First-principles data

Q: What does transition-state theory on rev-vdW-DF2//r2SCAN+rVV10 (no better than guessing on published processes) give for the initial uptake of dimethylbis(methylcyclopentadienyl)hafnium with no inhibitor on TiN(111) with a monolayer of O occupying the next N sites and an H:O ratio of 1:3 in that layer, versus amorphous SiO2 with 4.1 OH per nm² (precursor at 10 Pa) (remark: this method missed its lab check on sticking probabilities; first steps on ideal surfaces, not a film's selectivity; one patch of a glass that a learned potential made; the slab has a lower form; this approach missed its lab check on selectivity; uptake on oxidised TiN may be too high)?
A: The orders of magnitude in uptake-rate ratio, oxidized TiN over SiO2, at 150 °C is -1.3, the orders of magnitude in uptake-rate ratio, oxidized TiN over SiO2, at 250 °C is -0.9 and the orders of magnitude in uptake-rate ratio, oxidized TiN over SiO2, at 350 °C is -0.6.